Formula, Case, Method, Remark, ¹¹⁵In Fermi contact hyperfine coupling [MHz], ¹¹⁵In hyperfine coupling tensor principal component (smallest in magnitude) [MHz], Principal ¹¹⁵In hyperfine coupling constant of intermediate magnitude [MHz], A_max(¹¹⁵In) (hyperfine principal value of largest magnitude) [MHz]
amorphous InGaZnO4 (cooled at 3 K/ps), "In atom (neighbours O at 2.10, 2.12, 2.17, 2.21 and 2.41 Å; nearest metal In at 3.18 Å; 2.02 Å from the defect) at an O vacancy (charge +1; the missing O was bonded to 2 In and 1 Zn; nearest metals Zn at 1.9 Å, In at 2.0 Å, In at 2.0 Å, Ga at 3.3 Å and Zn at 3.6 Å)", HSE06 on r²SCAN geometries, not checked against measurements; a learned potential made the glass; this method's Ga and In couplings were 30 to 70% too small in two measured radicals; the isotropic part lacks core polarization; this form is never the stable one in HSE06, 1355, 1318, 1319, 1428